Calculated properties

r2SCAN+rVV10 gives CrAuS₂ (R-3m) an electron effective mass of 0.64 m₀.
r2SCAN, of the electrons alone, at long wavelengths gives Na2Zr3H4O5 (R3m) a birefringence Δn of 0.086 and a refractive index of 2.099.